Computed values

Within LDA, Cd2MnTe3 (space group Cm) is found to have an average electron effective mass of 0.13 m0.